Calculated properties

When Fr2GeCl4 (#139) is calculated with PBEsol, the volume is 33.8 Å³/atom.